{"compound": "the reaction HfCpCl3* → HfCpCl2* + Cl* on Hf/N-terminated HfN(100)", "method": "rev-vdW-DF2", "TS Hf···Cl distance (bond cleavage) [Å]": 3.34, "imaginary frequency of the transition state (magnitude, rigid slab) [cm-1]": 67, "net Bader charge on the adsorbate in the activated complex [e]": -1.06, "zero-point energy contribution to the forward activation barrier [eV]": -0.02}